Computed values

Calculations on WGa4 (Im-3m) with DFT (r2SCAN) yield a states at the Fermi level of 0.045 per eV per atom.